Within r²SCAN+rVV10, the reaction O-[C3H9Si]* + AlEt3 → O-AlEt2* + [C3H9Si]Et (AlEt3 = triethylaluminium) at a full inhibitor layer of (dimethylamino)trimethylsilane (bound by SiMe3(NMe2) + H* → SiC3H9* + C2H7N; 0.7 per nm²) on SiOCH model surface of methylated a-SiO2 (2.8 Si-CH3/nm², 1.4 OH/nm²) (A = 1.45 nm² per cell) (remark: one patch of a glass that a learned potential made; the slab may have a lower form) is found to have an atoms-in-molecules (AIM) charge of the reacting O atom at the transition state of -1.73 e, an atoms-in-molecules (AIM) charge of the reacting Si atom at the transition state of 2.87 e, an atoms-in-molecules (AIM) charge of the reacting Al atom at the transition state of 2.41 e and an atoms-in-molecules (AIM) charge of the reacting C atom at the transition state of -0.69 e.
Within r²SCAN+rVV10, the reaction O-H* + Ru(tmm)(CO)3 → O-Ru(CO)3(tmm·H)* (Ru(tmm)(CO)3 = tricarbonyl(trimethylenemethane)ruthenium) at a full inhibitor layer of bis(dimethylamino)dimethylsilane (bound by SiMe2(NMe2)2 + H* → SiC4H12N* + C2H7N; 2.0 per nm²) on amorphous TiO2 surface bearing 4.1 OH groups per nm² (A = 1.46 nm² per cell) (remark: an unconfirmed saddle; one patch of a glass that a learned potential made) is found to have an atoms-in-molecules (AIM) charge of the reacting O atom at the transition state of -1.18 e, an atoms-in-molecules (AIM) charge of the reacting H atom at the transition state of 0.29 e, an atoms-in-molecules (AIM) charge of the reacting Ru atom at the transition state of 0.96 e and an atoms-in-molecules (AIM) charge of the reacting C atom at the transition state of -0.23 e.
Within r²SCAN+rVV10, the reaction [C5H7O2]* + Ru(tmm)(CO)3 → [C5H7O2]Ru(tmm)(CO)2* + CO (Ru(tmm)(CO)3 = tricarbonyl(trimethylenemethane)ruthenium) at a full inhibitor layer of acetylacetone (enol) (bound by Hacac + OH* → C5H7O2* + H2O; 3.3 per nm²), less one molecule per cell, on amorphous HfO2 surface bearing 6.7 OH groups per nm² (A = 1.19 nm² per cell) (remark: an unconfirmed saddle; one patch of a glass that a learned potential made) is found to have an atoms-in-molecules (AIM) charge of the reacting O atom at the transition state of -1.17 e, an atoms-in-molecules (AIM) charge of the reacting Ru atom at the transition state of 0.92 e and an atoms-in-molecules (AIM) charge of the reacting C atom at the transition state of 1.17 e.
The etch step *AlF3 + HF(g) → *AlF3-F + H (on 1 O) (HF splitting its H-F bond) on fluorinated α-Al2O3(0001), with 15.3 bridging F per nm² (simulation cell of 1.37 nm²) was studied in r²SCAN+rVV10 (remark: charges from the smooth valence density), where its Bader effective charge of the reacting O atom at the reaction's saddle point equals -1.57 e, its Bader effective charge of the reacting Al atom at the reaction's saddle point equals 2.55 e, its Bader effective charge of the reacting F atom at the reaction's saddle point equals -0.77 e and its Bader effective charge of the reacting H atom at the reaction's saddle point equals 0.64 e.
Within r²SCAN+rVV10, the reaction Ru(tmm)(CO)3 → Ru(tmm)(CO)2* + CO (Ru(tmm)(CO)3 = tricarbonyl(trimethylenemethane)ruthenium) at a full inhibitor layer of trimethoxy(propyl)silane (bound by Si(nPr)(OMe)3 + H* → SiC5H13O2* + CH4O; 1.6 per nm²), less one molecule per cell, on amorphous Ta2O5 surface bearing 4.7 OH groups per nm² (A = 1.27 nm² per cell) (remark: an unconfirmed saddle; one patch of a glass that a learned potential made; the slab has a lower form) is found to have an atoms-in-molecules (AIM) charge of the reacting O atom at the transition state of -1.21 e, an atoms-in-molecules (AIM) charge of the reacting Ru atom at the transition state of 0.85 e and an atoms-in-molecules (AIM) charge of the reacting C atom at the transition state of 1.14 e.
Within r²SCAN+rVV10, the reaction [C4H10O3P]H* + Hf(NMe2)4 → [C4H10O3P]Hf(NMe2)3* + HNMe2 (Hf(NMe2)4 = tetrakis(dimethylamido)hafnium) at a full inhibitor layer of butylphosphonic acid (bound by BuPO3H2 + OH* → PC4H10O3* + H2O; 4.5 per nm²) on hydroxylated monoclinic ZrO2(-111), with 4.5 bridging OH per nm² (1.33 nm² cell) (remark: an unconfirmed saddle; the reference layer relaxed to a lower form) is found to have an atoms-in-molecules (AIM) charge of the reacting O atom at the transition state of -1.54 e, an atoms-in-molecules (AIM) charge of the reacting H atom at the transition state of 0.50 e, an atoms-in-molecules (AIM) charge of the reacting Hf atom at the transition state of 2.40 e and an atoms-in-molecules (AIM) charge of the reacting N atom at the transition state of -1.23 e.
Within r²SCAN+rVV10, the reaction [CHO2]* + Mo(CO)6 → [CHO2]Mo(CO)5* + CO at a full inhibitor layer of HCOOH (bound by HCOOH + NH2* → CHO2* + NH3; 4.3 per nm²) on amorphous Si3N4 with 4.3 NH2 and 4.3 NH per nm² (1.16 nm² cell) (remark: an unconfirmed saddle; one patch of a glass that a learned potential made; the slab has a lower form) is found to have an atoms-in-molecules (AIM) charge of the reacting O atom at the transition state of -1.23 e, an atoms-in-molecules (AIM) charge of the reacting Mo atom at the transition state of 1.46 e and an atoms-in-molecules (AIM) charge of the reacting C atom at the transition state of 1.14 e.
Within r²SCAN+rVV10, the reaction pyridine → C5H4N* + H* (by C-H scission) on amorphous WO3 with an OH density of 4.1 nm⁻², as a model of native W oxide (A = 1.46 nm² per cell) (remark: one patch of a glass that a learned potential made) is found to have an atoms-in-molecules (AIM) charge of the reacting O atom at the transition state of -1.19 e, an atoms-in-molecules (AIM) charge of the reacting W atom at the transition state of 2.94 e, an atoms-in-molecules (AIM) charge of the reacting C atom at the transition state of 0.23 e and an atoms-in-molecules (AIM) charge of the reacting H atom at the transition state of 0.48 e.
Within r²SCAN+rVV10, the reaction Ru(tmm)(CO)3 → Ru(tmm)(CO)2* + CO (Ru(tmm)(CO)3 = tricarbonyl(trimethylenemethane)ruthenium) on 4H-SiC(0001), with one OH on each top Si atom (0.98 nm² cell) (remark: on the hexagonally stacked one of this polytype's two terraces) is found to have an atoms-in-molecules (AIM) charge of the reacting O atom at the transition state of -1.47 e, an atoms-in-molecules (AIM) charge of the reacting Ru atom at the transition state of 0.82 e and an atoms-in-molecules (AIM) charge of the reacting C atom at the transition state of 1.18 e.
The reaction [O]* + MoCl5 → Cl* + [O]MoCl4 at a full inhibitor layer of CF3COOH (bound by CF3COOH → C2OF3* + O* + ½ H2; 3.9 per nm²) on bare Mo(110) surface (A = 1.54 nm² per cell) was studied in r²SCAN+rVV10, where its atoms-in-molecules (AIM) charge of the reacting O atom at the transition state equals -0.84 e and its atoms-in-molecules (AIM) charge of the reacting Cl atom at the transition state equals -0.48 e.
The reaction [C2H3O2]* + Ru(tmm)(CO)3 → [C2H3O2]Ru(tmm)(CO)2* + CO (Ru(tmm)(CO)3 = tricarbonyl(trimethylenemethane)ruthenium) at a full inhibitor layer of acetic acid (bound by AcOH + OH* → C2H3O2* + H2O; 5.6 per nm²) on Cu2O(100) with 5.6 bridging OH per nm² (a model of copper's native oxide) (1.43 nm² cell) was studied in r²SCAN+rVV10 (remark: an unconfirmed saddle), where its atoms-in-molecules (AIM) charge of the reacting O atom at the transition state equals -1.23 e, its atoms-in-molecules (AIM) charge of the reacting Ru atom at the transition state equals 0.90 e and its atoms-in-molecules (AIM) charge of the reacting C atom at the transition state equals 1.12 e.